Within rev-vdW-DF2, Sn2ZrS4Te2 in P-3m1, trigonal is found to have a volume of 25.7 Å³/atom.